Simulation summary

formula  symmetry  functional  result  expt.
NaLiSi₂  C2/c, #15  r²SCAN  density 1.68 g/cm³; energy above competing phases 31 meV/atom; cohesive energy 3.11 eV/atom  -
WO₂Cl₂  Pnma, #62  r2SCAN+rVV10  density 4.62 g/cm³; energy above competing phases -18 meV/atom; cohesive energy 5.16 eV/atom  WO2Cl2 (Immm): density 4.586 g/cm³
RhH  Fm-3m  GGA-PBE  density 10.45 g/cm³; energy above competing phases 57 meV/atom; cohesive energy 3.94 eV/atom; states at Fermi level 0.97 per eV per atom  -
CdAu₂SiTe₄  I-4, #82  r2SCAN+rVV10  density 7.15 g/cm³; energy above competing phases 80 meV/atom; cohesive energy 3.08 eV/atom  -
Ti2NiP2  Cmc21  r²SCAN  density 5.13 g/cm³; energy above competing phases 158 meV/atom; cohesive energy 5.20 eV/atom; states at Fermi level 0.64 per eV per atom  -
LuCd₂  P6/mmm, #191  r²SCAN  density 9.60 g/cm³; energy above competing phases -16 meV/atom; cohesive energy 2.45 eV/atom; states at Fermi level 0.57 per eV per atom  -
CsZr₂Se₆  Immm, #71  GGA-PBEsol  density 5.61 g/cm³; states at Fermi level 0.11 per eV per atom  -
TiGa₃  P6₃/mmc, #194  r²SCAN  density 6.73 g/cm³; energy above competing phases 110 meV/atom; cohesive energy 3.59 eV/atom; states at Fermi level 0.40 per eV per atom  -
Na₄SnSe₄  P-42₁c, #114  r2SCAN+rVV10  density 3.68 g/cm³; energy above competing phases -32 meV/atom; cohesive energy 3.17 eV/atom  Na4SnSe4 (tetragonal): density 3.61 g/cm³ (single crystal, calculated from X-ray cell)
rhombohedral HoOF  -  r2SCAN+rVV10  density 8.76 g/cm³; energy above competing phases -34 meV/atom  HoOF (phase not stated): density 8.4 g/cm³
Ba₂NiF₆  P-3m1, #164  GGA-PBE  density 5.55 g/cm³; energy above competing phases 32 meV/atom; cohesive energy 4.86 eV/atom  -
URuGa  P-62m, #189  r²SCAN  density 12.36 g/cm³; energy above competing phases -25 meV/atom; cohesive energy 5.32 eV/atom; states at Fermi level 0.94 per eV per atom  -
CuBrCl₈  P1, #1  GGA-PBE  density 1.83 g/cm³; energy above competing phases 64 meV/atom; cohesive energy 1.76 eV/atom  -
Cs₂CaS₂  R-3m, #166  r2SCAN+rVV10  density 3.56 g/cm³; cohesive energy 3.53 eV/atom  -
HoRh₂H₂  P6/mmm, #191  r²SCAN  density 10.30 g/cm³; energy above competing phases 88 meV/atom; states at Fermi level 0.18 per eV per atom  -
NaMn₂AsS  P2/m, #10  r²SCAN  density 3.82 g/cm³; energy above competing phases 11 meV/atom; cohesive energy 3.52 eV/atom  -